Sc6TeO12 in R-3
functional: HSE06
E$_{form}$: -3.20 eV/atom

LaScGe$_{2}$O$_{7}$ in P2$_{1}$/c, #14
functional: r²SCAN
E$_{form}$: -2.76 eV/atom

Sr$_{2}$Y$_{2}$O$_{5}$ in Cmce, #64
functional: HSE06
E$_{form}$: -3.19 eV/atom

Pr$_{3}$Nd$_{2}$N$_{4}$ in P$\bar{3}$m1, #164
functional: r²SCAN
E$_{form}$: -1.38 eV/atom

KTlSe in P2$_{1}$/m, #11
functional: HSE06
E$_{form}$: -0.82 eV/atom

Mn$_{2}$TaSe$_{6}$ in C2/m, #12
functional: r2SCAN+U
E$_{form}$: -0.66 eV/atom

Th2N2S in P-3m1
functional: r2SCAN+rVV10
E$_{form}$: -2.31 eV/atom

tetraindium triselenide in Pnnm, #58
functional: r2SCANh
E$_{form}$: -0.59 eV/atom

Cu$_{2}$SiSe$_{3}$ in Cc, #9
functional: HSE06
E$_{form}$: -0.43 eV/atom

Mg3CrN4 in Pmn21
functional: r²SCAN
E$_{form}$: -0.88 eV/atom

Sr$_{5}$Ir$_{6}$O$_{18}$ in Im$\bar{3}$, #204
functional: r²SCAN
E$_{form}$: -1.58 eV/atom

Mn$_{2}$FeSn$_{3}$ in Cmmm, #65
functional: r²SCAN
E$_{form}$: -0.01 eV/atom

Ba$_{4}$PtO$_{6}$ in R$\bar{3}$c, #167
functional: r2SCAN0
E$_{form}$: -2.37 eV/atom

ordered ScIn$_{0.75}$Al$_{0.25}$ in P4/mmm, #123
functional: vdW-DF-cx
E$_{form}$: -0.49 eV/atom

BaZn(CO$_{3}$)$_{2}$ in R$\bar{3}$, #148
functional: r2SCANh
E$_{form}$: -2.01 eV/atom

CaCu$_{2}$O$_{3}$ in Cmmm, #65
functional: r2SCAN+U
E$_{form}$: -1.61 eV/atom

melilite-type strontium magnesium disilicate
functional: r²SCAN
E$_{form}$: -3.25 eV/atom
measured: formation enthalpy -921.74 kcal/mol, or -3.3309 eV/atom (298 K)

PbMn4O8 in C2/m
functional: r2SCAN+U
E$_{form}$: -1.83 eV/atom

Rh4Pd2In2C in P4/mmm
functional: r²SCAN
E$_{form}$: -0.28 eV/atom

MgMnTe$_{2}$ in P$\bar{4}$m2, #115
functional: r²SCAN
E$_{form}$: -0.82 eV/atom

Na2Mg(CO3)2 in R-3
functional: HSE06
E$_{form}$: -1.95 eV/atom

SrCdGe in Pnma, #62
functional: r²SCAN
E$_{form}$: -0.56 eV/atom

Cu2Ni3Se8 in C2/m
functional: r²SCAN
E$_{form}$: -0.24 eV/atom

cubic zinc sulfide
functional: r²SCAN
E$_{form}$: -0.98 eV/atom
measured: formation enthalpy -49.2 kcal/mol, or -1.07 eV/atom (zinc blende, 298 K)